Computed values

Crystal, Space group, Case, Method, Remark, Result
Hf2 Mg1 O5, Cmcm, -, r2SCAN meta-GGA, -, strongest IR peak position 555 cm^-1; IR intensity of the most intense mode 1335 km/mol; sum of IR intensities 7153 km/mol; wavenumber of the highest-lying longitudinal polar phonon 799 cm^-1
Bi1 Ca2 O6 Sc1, P21/c, -, r2SCAN meta-GGA, -, Fröhlich coupling constant α for electrons 2.33; polaronic binding energy of a conduction electron 153 meV; m*_pol (electron) 1.2 m_e; average LO phonon energy 64 meV
Mg1 S4 Zn3, Pm, calculated at 600 K, r2SCAN meta-GGA, -, force from third-order IFCs as % of that from second-order IFCs at classical thermal displacements 29; percent of heat-carrying phonon scattering due to four-phonon processes 20; percentage contribution of tunneling to thermal conductivity 3
Ag2 La2 O2 S1 Se1, P4mm, -, r2SCAN meta-GGA, -, rms thermal displacement of Ag atoms parallel to c at 298 K 0.146 Å; rms displacement of Ag perpendicular to c at 298 K 0.153 Å; rms thermal displacement of La atoms parallel to c at 298 K 0.083 Å; rms displacement of La perpendicular to c at 298 K 0.075 Å; rms thermal displacement of O atoms parallel to c at 298 K 0.097 Å; rms displacement of O perpendicular to c at 298 K 0.080 Å
Nb3 O24 Y11, P1, -, r2SCAN meta-GGA, -, refractive index for light polarized at θ = 45° from z and φ = 49° from x 2.028; refractive index for light polarized at θ = 70° from z and φ = −63° from x 2.083; refractive index for light polarized at θ = 52° from z and φ = −170° from x 2.089
Ga2 Ge1 S6 Sn1, Fdd2, -, r2SCAN+rVV10, without LO-TO splitting, maximum zone-center phonon frequency (no LO-TO splitting) 422 cm^-1
K2WO4, C2/m, holes, HSE06 + spin-orbit coupling, -, thermopower at 900 K for a doping level of 1e+18 cm⁻³ 794 μV K⁻¹; thermopower at 900 K for a doping level of 1e+19 cm⁻³ 596 μV K⁻¹; thermopower at 900 K for a doping level of 1e+20 cm⁻³ 398 μV K⁻¹; thermopower at 900 K for a doping level of 1e+21 cm⁻³ 206 μV K⁻¹
Ag1 Al1 Te2, Pmn21, -, r2SCAN+rVV10, -, phonon free energy at 50 K 24 meV per atom; phonon free energy at 100 K 16 meV per atom; phonon free energy at 200 K -12 meV per atom; phonon free energy at 298 K -51 meV per atom; phonon free energy at 600 K -215 meV per atom; phonon free energy at 1000 K -492 meV per atom
N4 Sr1 Ta2, Cmcm, -, r2SCAN meta-GGA, -, computed band gap 0.62 eV
CuBSeS, Cc, holes, r2SCAN + spin-orbit coupling, -, thermopower at 900 K for a doping level of 1e+18 cm⁻³ 668 μV K⁻¹; thermopower at 900 K for a doping level of 1e+19 cm⁻³ 470 μV K⁻¹; thermopower at 900 K for a doping level of 1e+20 cm⁻³ 284 μV K⁻¹; thermopower at 900 K for a doping level of 1e+21 cm⁻³ 142 μV K⁻¹
In2 O6 W1, P42/mnm, calculated at 300 K, r2SCAN meta-GGA, -, lattice thermal conductivity κ_L in the a direction 12 W/m-K; lattice thermal conductivity κ_l in the b direction 12 W/m-K; κ_L along c 12 W/m-K
O3 S1 Zn4, I-42m, -, r2SCAN meta-GGA, signs depend on the cell's orientation, piezoelectric constant d14 -10.7 pC/N; piezoelectric constant d36 -10.1 pC/N